Calculations on CuAlCrO4 (C2/c, No. 15) with r2SCAN+U yield a bulk elastic modulus of 195 GPa.

Calculations on LiCuMg3Se4 (P-42m, No. 111) (no spin) with r2SCAN yield a mean atomic volume of 23.2 Å^3/atom.